Computed values

RPBE//r²SCAN+rVV10 run on Si(100)-(2×1), with one H on each dimer atom, etch step (*Si)2Si(OH)2 + HF(g) → (*Si)SiF(OH)2 + *SiH (HF breaking the Si-Si back bond; once the site has reacted with 1 H2O), 1.18 nm² cell (remark: not checked against measurements) finished: pre-reaction adsorption energy, negative for a bound state = -0.07 eV, reaction energy from the separated reactants to the product = -0.76 eV
r²SCAN+rVV10 run on hydroxylated α-cristobalite SiO2(101) with 4.9 single silanols per nm², reaction O-H* + Cu(dmap)2 → O-Cu(dmap)* + Hdmap (first ligand exchange; dmap = 1-dimethylamino-2-propoxo), 1.63 nm² cell (remark: not checked against measurements) finished: adsorption energy prior to reaction, negative for binding = -1.93 eV, E(separated products) − E(separated reactants) = -0.30 eV, ΔE_rxn from the separated reactants to the separated products, at the most favourable site found = -0.60 eV, E_rxn with the gaseous product still adsorbed, relative to the separated reactants = -1.86 eV, desorption energy of the gaseous product = 1.56 eV